Computed values

Q: What does transition-state theory with Eckart tunneling on r2SCAN-D4//ωB97X-D3(BJ) give for the oxidative addition Ir(CH2CHCH2)(CO)2(g) + SiH2Cl2(g) → Ir(CH2CHCH2)(SiH2Cl)Cl(CO)2(g) (remark: the same calculation in ωB97M-V missed its lab check on rates; may be far slower at low pressure)?
A: The log10 of the rate constant in cm³ molecule⁻¹ s⁻¹ (100 °C, high-pressure limit) is -24.0, the log10 of the rate constant in cm³ molecule⁻¹ s⁻¹ (200 °C, high-pressure limit) is -22.2, the log10 of the rate constant in cm³ molecule⁻¹ s⁻¹ (300 °C, high-pressure limit) is -21.0 and the log10 of the rate constant in cm³ molecule⁻¹ s⁻¹ (400 °C, high-pressure limit) is -20.2.